DFT results

gaseous HfCl3(NSi2H6), name: trichloro(disilylamido)hafnium | ωB97X-D3(BJ) | Hirshfeld charge on the Hf atom 0.66 e | least positive Hirshfeld charge on one Cl atom -0.19 e | most positive Hirshfeld charge on one Cl atom -0.16 e | Hirshfeld charge on the disilylamido ligand -0.11 e
Cu(111) (clean surface), reaction C4H9S* + H2 → BuSH + H* at a full inhibitor layer of butanethiol (bound by BuSH → C4H9S* + ½ H2; 6.1 per nm²), in-plane cell area 1.48 nm² | optB88-vdW//r2SCAN+rVV10 (remark: r2SCAN+rVV10 missed its lab check on layers' densities and losses; a higher saddle may lie on the way) | transition-state energy (relative to the separated reactants) 1.22 eV | largest barrier from a minimum on the path itself 0.87 eV
reaction Cu(hfac)2* → Cu(CF3C(O)CC(CF3)O)(hfac)* + H* on Al-terminated θ-CuAl2(001) precovered with 3.8 CH3 per nm², 1.83 nm² cell, hfac: hexafluoroacetylacetonate | RPBE//rev-vdW-DF2 (remark: the surface itself rearranges; it may split as it lands; the search may have missed a lower arrangement of the layer) | activation barrier from the adsorbed reactant 2.86 eV
β-silicon nitride, As(N), charge +1, spin 1/2, on the N site with 3 Si at a mean 1.73 Å, about C3h symmetry, nucleus: As with 3 Si at 2.18 Å, part of the defect and with the most spin | HSE (remark: this charge is never the stable one) | quadrupole coupling eQVzz/h of ⁷⁵As 186 MHz | field-gradient asymmetry η 0.00 | net spin on the atom (in its Voronoi cell) 0.611 electrons | net s spin on the atom (in its PAW sphere) 0.013 electrons | net p spin on the atom (in its PAW sphere) 0.368 electrons | net d spin on the atom (in its PAW sphere) -0.002 electrons